Calculated properties

We ran r2SCAN on YThFe4Ge2Si2 (space group P4/mmm) (remark: the magnetic order is undecided) and found that its magnetic moment per atom is 0.00 μB per atom.

When Tb(OH)3 (space group P2/m) is calculated with r2SCAN (remark: 4f levels left out), the calculated band gap E$_g$ is 3.57 eV.

We ran r2SCAN on triclinic CuMnF$_5$ (space group No. 2) and found that its ferromagnetic stabilization energy relative to the lowest competing magnetic order is -44 meV per magnetic atom.

We ran r2SCAN on tetragonal ThZrC$_2$ (space group No. 141) (nonmagnetic calculation) and found that its ρ is 8.94 g/cm^3, its energy of cohesion is 7.26 eV/atom and its N(E$_F$) is 0.20 per eV per atom.